Simulation summary

ScRu2P2 [#139] / RPA@r²SCAN / formation energy -0.93 eV per atom
Cs2AcLaSe3S [#6] / PET-MAD-S 1.6 (machine-learned potential) / formation energy -2.12 eV per atom
Zn2GeSiSb4 [I-42m] / PET-OMat-S (machine-learned potential) / formation energy 0.04 eV per atom
Mg4Hg2Te5S [#1] / r2SCAN / formation energy -0.80 eV per atom
AuGeAs [#160] / PBEsol+D3 / formation energy 0.07 eV per atom
ordered HgS0.5Se0.5 [#122] / SCAN+rVV10 / formation energy -0.18 eV per atom
Cu2ZnSnS2Se2 [#42] / MACE-MPA-0 (machine-learned potential) / formation energy -0.43 eV per atom
yttrium monoaluminate [#167] / r2SCAN / formation energy -3.62 eV per atom [measured: YAlO3 (perovskite, Pnma): formation enthalpy -1813.4 kJ/mol (298 K)]
BaPbLu4O8 [Amm2] / HSE06 / formation energy -3.08 eV per atom
Ag2ZnTiS4 [#82] / HSE06 / formation energy -0.80 eV per atom
CsKLuInCl6 [#146] / PBEsol / formation energy -1.92 eV per atom
PtAl6Si2 [#189] / r2SCAN / formation energy -0.25 eV per atom
ordered InP0.5Sb0.5 [#31] / WC (remark: doubtful: it includes the strain energy of another functional's geometry) / formation energy -0.09 eV per atom
TlBiF4 [#123] / LDA / formation energy -2.44 eV per atom
Au4CaSb2 [R-3m] / PET-OMAD-S (machine-learned potential) / formation energy -0.28 eV per atom
YCa2SbO6 [R3] / r2SCAN / formation energy -2.93 eV per atom
ScPt2Cd [#119] / r2SCAN / formation energy -0.90 eV per atom
VHfTaC3 [#44] / PET-OMAD-S (machine-learned potential) / formation energy -0.70 eV per atom
ordered PbGe3.5Si1.5 [#156] / r²SCAN+rVV10 / formation energy 0.21 eV per atom
ordered Cd0.6Zn0.4Se0.4S0.4Te0.2 [#44] / optB88-vdW (remark: doubtful: it includes the strain energy of another functional's geometry) / formation energy -0.64 eV per atom
Ta2NbMo3 [#123] / r2SCAN / formation energy -0.18 eV per atom
Sc2InN3 [#63] / r2SCAN / formation energy -1.40 eV per atom
NbPdGa [P63/mmc] / mBEEF / formation energy -0.54 eV per atom
KLiCdO2 [#156] / PBEsol / formation energy -1.34 eV per atom